{"formula": "Mo(CO)6 adsorbed on α-cristobalite SiO2(101) with 2.4 OSiMe3 and 2.4 OH per nm²", "case": "coverage 0.61 per nm², intact", "xc": "rev-vdW-DF2//r²SCAN+rVV10", "remark": "not checked against measurements; one of several forms of this termination", "adsorption energy (negative if bound) [eV]": -0.41}
{"formula": "NH3 adsorbed on Al-terminated RuAl(100)", "xc": "rev-vdW-DF2", "remark": "this method missed its lab check", "adsorption energy (negative if bound) [eV]": -0.91}
{"formula": "AlCl3 adsorbed on bare Co(0001)", "case": "coverage 1.19 per nm², intact", "xc": "r²SCAN+rVV10", "remark": "this method missed its lab check; counts from the monomer, though the vapour can be largely dimers; at best metastable, as a reacted form is lower in r2SCAN+rVV10", "adsorption energy (negative if bound) [eV]": -1.90}
{"formula": "SiMe3F adsorbed on bare Rh(111)", "case": "associative (non-dissociative) adsorption at 1.01 nm⁻²", "xc": "rev-vdW-DF2", "remark": "the same calculation in r2SCAN+rVV10 missed its lab check", "adsorption energy (negative if bound) [eV]": -0.45}
{"formula": "SiMe3(NHSiMe3) adsorbed on Ru(0001), with a quarter layer of O in hcp hollows (2×2)", "case": "associative (non-dissociative) adsorption at 0.99 nm⁻²", "xc": "r²SCAN+rVV10", "remark": "not checked against measurements", "adsorption energy (negative if bound) [eV]": -1.40}
{"formula": "N2O adsorbed on the hydroxylated bixbyite In2O3 (111) surface (3.4 bridging OH nm⁻²)", "case": "associative (non-dissociative) adsorption at 0.56 nm⁻²", "xc": "RPBE-D3//r²SCAN+rVV10", "remark": "not checked against measurements", "adsorption energy (negative if bound) [eV]": -0.27}
{"formula": "CH3Cl adsorbed on Al-terminated Al3Ta(110)", "xc": "RPBE//rev-vdW-DF2", "remark": "the same calculation in rev-vdW-DF2 missed its lab check", "adsorption energy (negative if bound) [eV]": 0.02, "formation energy (against CH4(g), HCl(g) and H2(g)) [eV]": 0.96}
{"formula": "SiI4 adsorbate on non-crystalline Al2O3 with an areal density of 7.2 OH groups per nm²", "case": "associative (non-dissociative) adsorption at 0.90 nm⁻²", "xc": "RPBE-D3//r²SCAN+rVV10", "remark": "not checked against measurements; one small patch, and a learned potential made the glass; the surface is metastable, as it has a lower form; at best metastable, as a reacted form is lower in r2SCAN+rVV10", "adsorption energy (negative if bound) [eV]": -0.66}
{"formula": "SiH2I2 adsorbed on bare W(110)", "case": "coverage 0.88 per nm², intact", "xc": "vdW-DF2", "remark": "the same calculation in r2SCAN+rVV10 missed its lab check; at best metastable, as a reacted form is lower in r2SCAN+rVV10", "adsorption energy (negative if bound) [eV]": -1.91}
{"formula": "trisilylamine adsorbed on a free monolayer of MoS2, with one top S in 16 missing", "case": "associative (non-dissociative) adsorption at 0.72 nm⁻²", "xc": "RPBE-D3//r²SCAN+rVV10", "remark": "not checked against measurements", "adsorption energy (negative if bound) [eV]": -0.59}
{"formula": "atomic I adsorbed on Si-terminated hexagonal MoSi2(10-11)", "xc": "r²SCAN+rVV10//rev-vdW-DF2", "remark": "the same calculation in rev-vdW-DF2 missed its lab check; the surface itself rearranges", "adsorption energy (negative if bound) [eV]": -2.79, "formation energy (against HI(g) and H2(g)) [eV]": -1.70}
{"formula": "AlMe2Cl adsorbed on amorphous HfO2 with 6.7 F per nm²", "case": "coverage 0.84 per nm², intact", "xc": "HSE06-D3//r²SCAN+rVV10", "remark": "not checked against measurements; one small patch, and a learned potential made the glass; counts from the monomer, though the vapour can be largely dimers; the surface is metastable, as it has a lower form", "adsorption energy (negative if bound) [eV]": -2.16}
{"formula": "HI on the mixed nitrogen/titanium-terminated TiN (100) surface", "xc": "optB88-vdW//rev-vdW-DF2", "remark": "the same calculation in rev-vdW-DF2 missed its lab check", "adsorption energy (negative if bound) [eV]": -0.43}
{"formula": "atomic H adsorbed on bare zinc-blende ZnS(110)", "case": "coverage of 0.82 × 10¹⁴ cm⁻²", "xc": "RPBE-D3//r²SCAN+rVV10", "remark": "the same calculation in r2SCAN+rVV10 missed its lab check; a bond of the surface opens", "adsorption energy (negative if bound) [eV]": -0.80, "adsorption energy (against half a free H2 molecule) [eV]": 1.49}
{"formula": "CH3NCCH2* on Si-terminated NiSi2(111)", "xc": "RPBE//rev-vdW-DF2", "remark": "the same calculation in rev-vdW-DF2 missed its lab check", "adsorption energy (negative if bound) [eV]": -1.09, "formation energy (against CH4(g), NH3(g) and H2(g)) [eV]": 4.28}
{"formula": "Si2H6 on the bare surface of amorphous InGaZnO4", "case": "associative (non-dissociative) adsorption at 0.86 nm⁻²", "xc": "r²SCAN+rVV10", "remark": "not checked against measurements; one small patch, and a learned potential made the glass; at best metastable, as a reacted form is lower in r2SCAN+rVV10", "adsorption energy (negative if bound) [eV]": -0.95}
{"formula": "PtF6(ads) on PtSi(011) (b < a < c setting) with outermost Si layer", "xc": "rev-vdW-DF2", "remark": "this method missed its lab check; some starts fell apart, so it may be short-lived", "adsorption energy (negative if bound) [eV]": -6.41, "formation energy (against Pt(s), HF(g) and H2(g)) [eV]": 2.16}
{"formula": "TaCl5 adsorbed on the hydroxylated bixbyite Y2O3 (111) surface (3.1 bridging OH nm⁻²)", "case": "associative (non-dissociative) adsorption at 0.52 nm⁻²", "xc": "r²SCAN+rVV10", "remark": "not checked against measurements; at best metastable, as a reacted form is lower in r2SCAN+rVV10; a bond of the surface opens", "adsorption energy (negative if bound) [eV]": -4.16}
{"formula": "SiH4/chlorinated rutile-TiO2(110) (Cl_t 2.6 nm⁻², Cl_br 2.6 nm⁻²)", "case": "associative (non-dissociative) adsorption at 0.87 nm⁻²", "xc": "RPA@PBEsol//r²SCAN+rVV10", "remark": "not checked against measurements; depends on the slab's thickness; at best metastable, as a reacted form is lower in r2SCAN+rVV10", "adsorption energy (negative if bound) [eV]": -0.43}
{"formula": "pyrrole adsorbed on Si(100)-(2×1), with one Cl on each dimer atom", "case": "associative (non-dissociative) adsorption at 0.85 nm⁻²", "xc": "HSE06-D3//r²SCAN+rVV10", "remark": "not checked against measurements", "adsorption energy (negative if bound) [eV]": -0.30}
{"formula": "CO adsorbed on the clean InP(110) surface", "case": "associative (non-dissociative) adsorption at 0.68 nm⁻²", "xc": "ωB97M-V//r²SCAN+rVV10", "remark": "the same calculation in r2SCAN+rVV10 missed its lab check", "adsorption energy (negative if bound) [eV]": -0.36}
{"formula": "CH3Cl adsorbed on the (010) surface of NiSi with mixed Ni/Si termination (lattice parameters b < a < c)", "xc": "rev-vdW-DF2", "remark": "this method missed its lab check", "adsorption energy (negative if bound) [eV]": -0.38, "formation energy (against CH4(g), HCl(g) and H2(g)) [eV]": 0.47}
{"formula": "HI adsorbed on Si-terminated CoSi2(111) precovered with 7.2 I per nm²", "case": "1.12 nm² cell", "xc": "rev-vdW-DF2", "remark": "this method missed its lab check on clean surfaces", "adsorption energy (negative if bound) [eV]": -0.41}
{"formula": "CH2CO/RhSi(011) (MnP-type, Si-terminated, axes b < a < c)", "xc": "RPBE//rev-vdW-DF2", "remark": "the same calculation in rev-vdW-DF2 missed its lab check", "adsorption energy (negative if bound) [eV]": -0.87, "formation energy (against CH4(g), H2O(g) and H2(g)) [eV]": 3.08}